Simulation summary

r2SCAN predicts that CaPb3Te4 (Pm-3m) (temperature: 300, doping: 20) has a calculated signed energy gap Eg including SOC (negative for overlapping bands) of 0.22 eV. r2SCAN's bands with HSE06's correction to the gap (with spin-orbit coupling) gives In2Se4Te (I4/m) (temperature: 300, doping: 20) a calculated signed energy gap Eg including SOC (negative for overlapping bands) of 2.05 eV.